Within hybrid DFT (HSE06), CsKTl2Se4 (space group I4) is found to have a ΔE relative to the I422 ordered structure (100% unlike pairs) of -1.800 meV per atom.